First-principles data

Task: estimate the DFT-r2SCAN result for Mg-doped Σ7 (321)[-111] symmetric tilt grain boundary in fcc Rh (solute coverage of one atom per 0.81 nm²) (remark: this method missed its lab check).
Answer: lowest segregation energy, referenced to a substitutional site in bulk Rh (negative values favour segregation) -0.18 eV